Calculated properties

the reaction MoO* → Mo* + O* on Mo(111)
functional: r2SCAN+rVV10//rev-vdW-DF2
remark: this method puts whole depositions too far uphill
reaction energy (each species adsorbed separately): 0.22 eV

amorphous Si3N4 surface with 4.3 NH2 nm⁻² and 4.3 NH nm⁻², full inhibitor layer of benzenethiol (bound by PhSH + NH2* → C6H5S* + NH3), grafting density 3.4 molecules/nm², 1.16 nm² simulation cell
functional: ωB97M-V//r2SCAN+rVV10
remark: r2SCAN+rVV10 missed its lab check on layers' densities and losses; one patch of a glass that a learned potential made; the slab has a lower form; this layer may not form
mean reaction energy per molecule: -0.33 eV
reaction energy of putting back the most weakly held molecule: -0.10 eV

densified non-crystalline SiO2, one NO molecule, transition state at a single cell's bottleneck: centre to nearest atom of the empty glass 1.68 Å, ring composition 8 Si and 8 O, shortest guest–glass separation N···O 2.36 Å
functional: r2SCAN+rVV10
remark: the glass is a bond-switching model; the search can miss sites where the gas takes an electron or reacts; a lower path may be missing
harmonic wavenumber of the guest with the glass held still (highest mode): 1950 cm-1
harmonic wavenumber of the guest with the glass held still (2nd highest mode): 330 cm-1
harmonic wavenumber of the guest with the glass held still (3rd highest mode): 280 cm-1
harmonic wavenumber of the guest with the glass held still (4th highest mode): 240 cm-1
harmonic wavenumber of the guest with the glass held still (5th highest mode): 170 cm-1

polar orthorhombic HfO2 (space group Pca21, #29), Hf vacancy (V(Hf)), spin state with total moment 0 μB for defect charge -2 and 1 μB for defect charge -3, metastable form of the defect at charge -3
functional: hybrid DFT (HSE06)
remark: a lower electronic state was found; one charge is never the lowest (negative U); such values missed their lab check
relaxation energy (charge -2, from the geometry of charge -3): 2.81 eV